Calculated properties

Within r2SCAN, C14 Laves phase ScTc2 (space group P63/mmc) is found to have a shear modulus of 34 GPa and a modulus of elasticity of 95 GPa.